Task: estimate the PBE+D3(BJ) result for Mg2Zn2STe3 (space group Pm) ((001)-plane biaxial strain: +0.8%).
Answer: effective mass of electrons 0.12 m0